Crystal; Symmetry; Case; Theory; Result
tetragonal Sr₂TiMoO₆; I4/m; under biaxial strain of +2% in the (110) plane; DFT-LDA; total magnetic moment per atom 0.00 Bohr magnetons per atom
Pb2SiGeN4; P3m1; +2% biaxial strain in the (0001) plane, other dimensions held; PBE+D3(BJ); "mean nearest-neighbour (NN) spacing 1.946 Å; distance from lead to the closest atom in its first coordination shell 2.271 Å; maximum distance from Pb to its first-shell neighbors 2.275 Å"